Simulation summary

When AgH3IN (P21/m) is calculated with r2SCAN+rVV10, the energy separation between the two highest valence bands is 0.00 eV.
We ran r2SCAN+rVV10 shifted to the HSE06 gap on the strontium cerium sulfide Sr2CeS4 (Pbam) and found that its refractive index na at 589 nm is 2.49, its refractive index nb at 589 nm is 2.62 and its refractive index nc at 589 nm is 2.60.
We ran DFT-r2SCAN on the Ca-Ir-Al compound Ca2Ir2Al (Immm) and found that its zz component of the Ca electric-field-gradient tensor in its principal axis system is -3.99 ×10²¹ V/m², its η of the EFG at Ca is 0.47, its modulus of the calcium nuclear quadrupole coupling e²Qq/h is 3.94 MHz, its position of the highest-frequency peak in the calcium NQR spectrum is 0.825 MHz, its zz component of the Al electric-field-gradient tensor in its principal axis system is 5.06 ×10²¹ V/m² and its η of the EFG at Al is 0.43.
When the Hf-Co-Ni-Al compound Hf3CoNi2Al3 (P-62m) is calculated with DFT-r2SCAN, the density of states at the Fermi energy is 0.54 per eV per atom.
When the Rh-Ir-Pt compound Rh3IrPt4 (I4/mmm) is calculated with DFT-r2SCAN, the bare plasma frequency ωpl is 7.48 eV, the rms Fermi velocity ⟨v_F²⟩^(1/2) is 4.50 ×10⁵ m/s, the bulk resistivity × electron mean free path is 4.36 ×10⁻¹⁶ Ω m², the smallest intraband plasma frequency is 7.42 eV, the largest principal value of ωp is 7.60 eV and the product of resistivity and electron mean free path along the most favourable axis is 4.32 ×10⁻¹⁶ Ω m².
When the titanium oxide Ti19O30 (P1) is calculated with DFT-HSE06, the calculated E_gap is 1.38 eV.
When Ba2RhCuSb2 (P-6m2) is calculated with r2SCAN+rVV10, the ⟨ε2^inter⟩ (800–2500 nm) is 9.4.
We ran DFT-r2SCAN on cotunnite-type calcium hydride (Pnma) and found that its hydrostatic pressure coefficient of the energy gap is 2.0 meV/GPa, its calculated ∂Eg/∂(ln V) is -0.10 eV, its calculated dE_g^dir/d ln V is -0.69 eV and its bulk modulus is 48.8 GPa.
We ran r2SCAN+U on the lead iron plutonium oxide Pb2FePuO8 (Cmmm) and found that its net spin moment is 0.00 Bohr magnetons per atom.
When the barium samarium rhenium oxide Ba2SmReO6 (Fm-3m) is calculated with DFT-HSE06 (remark: 4f levels left out), the calculated lowest direct bandgap is 1.26 eV.
When (H3O)SbBr6·2H2O (P21/c) is calculated with r2SCAN+rVV10, the calculated lowest direct energy gap with spin–orbit effects is 1.28 eV.
We ran DFT-r2SCAN on the vanadium nitride V32N3 (P2/m) and found that its occupation n_3d per V atom is 3.9, its occupied V 3d band centre relative to EF is -1.41 eV, its occupation n_2p per N atom is 4.1 and its occupied N 2p band centre relative to EF is -6.00 eV.
When VW6Mo (Cmmm) is calculated with DFT-r2SCAN, the bare plasma frequency ωpl is 6.79 eV, the rms Fermi velocity ⟨v_F²⟩^(1/2) is 8.47 ×10⁵ m/s, the bulk resistivity × electron mean free path is 9.61 ×10⁻¹⁶ Ω m², the smallest intraband plasma frequency is 6.72 eV, the largest principal value of ωp is 6.86 eV and the product of resistivity and electron mean free path along the most favourable axis is 9.38 ×10⁻¹⁶ Ω m².
We ran DFT-r2SCAN on the La-Ag-Zn-Ga compound La2AgZn4Ga3 (P-4m2) and found that its ⟨ε2^inter⟩ (800–2500 nm) is 33.
We ran DFT-r2SCAN on the yttrium chromium boride Y3CrB7 (Cmcm) and found that its bare plasma frequency ωpl is 1.95 eV, its rms Fermi velocity ⟨v_F²⟩^(1/2) is 3.18 ×10⁵ m/s, its bulk resistivity × electron mean free path is 44.3 ×10⁻¹⁶ Ω m², its smallest intraband plasma frequency is 0.78 eV, its largest principal value of ωp is 3.04 eV and its product of resistivity and electron mean free path along the most favourable axis is 19.4 ×10⁻¹⁶ Ω m².
When the V-Cr-Mn compound V2CrMn (Fm-3m) is calculated with DFT-r2SCAN, the average volume per atom is 12.7 Å3/atom.
When Sc2AgIn (P4/mmm) is calculated with DFT-r2SCAN, the Im ε_inter at ħω = 3 eV is 9.4 and the Im ε_inter at ħω = 5 eV is 9.5.
When Sr2TiMoO6 (Pmmm) is calculated with r2SCAN+U, the average Bader charge of Sr is 1.64 e, the average Bader charge of Ti is 2.36 e, the average Bader charge of Mo is 2.34 e and the average Bader charge of O is -1.33 e.
We ran DFT-r2SCAN on the Ba-Ag-Bi compound Ba6Ag5Bi (Immm) and found that its ⟨ε2^inter⟩ (800–2500 nm) is 17.
When the titanium rhodium germanide Ti3RhGe2 (Immm) is calculated with DFT-r2SCAN, the average Bader charge of Ti is 1.31 e, the average Bader charge of Rh is -1.31 e and the average Bader charge of Ge is -1.31 e.
We ran DFT-r2SCAN on the Ti-Ta-Pd compound Ti2TaPd3 (Cmmm) (remark: metallic, and in good metals electrons carry most of the heat) and found that its K/μ is 2.78, its speed of sound (longitudinal) is 5.01 km/s, its transverse acoustic velocity is 2.47 km/s, its mean sound velocity vm is 2.77 km/s, its Debye temp. is 330 K and its amorphous limit of the lattice thermal conductivity is 0.89 W/(m·K).
When AmOS (Cmce) is calculated with DFT-r2SCAN, the hole eff. mass (c direction) is 5.1 m0, the b-axis hole mass mh,b is 8.8 m0 and the hole effective mass along the a axis is 17 m0.
When C13H20Br2O5 (P1) is calculated with r2SCAN+rVV10, the density-of-states mass of conduction electrons is 6.7 m0, the NC (300 K) is 4.3e+20 cm^-3, the spacing of the two lowest CBs is 0.49 eV, the hole effective mass is 15 m0, the hole DOS effective mass is 11 m0 and the valence-band effective DOS at room temperature is 9.3e+20 cm^-3.
When Ni6AgAl (P4/mmm) is calculated with DFT-r2SCAN, the Im ε_inter at ħω = 3 eV is 8.6 and the Im ε_inter at ħω = 5 eV is 6.5.